Simulation summary

Calculations on Be incorporated on the B sublattice (Be_B) in a sheet of uranyl metaborate (1 in every 6 substituted) with N12 yield a total magnetic moment per cell of 1 Bohr magnetons and a highest spin moment of any atom of 0.276 Bohr magnetons.